First-principles data

* rhombohedral Cu3VTe3Se in R3m: r2SCAN density 5.56 g cm⁻³, energy relative to the most stable decomposition products 495 meV/atom, cohesive energy 3.09 eV atom⁻¹, total DOS at the Fermi energy 0.10 per eV per atom
* orthorhombic MoCoSi in Pnma: r2SCAN density 8.13 g cm⁻³, energy relative to the most stable decomposition products 19 meV/atom, cohesive energy 5.41 eV atom⁻¹, total DOS at the Fermi energy 0.52 per eV per atom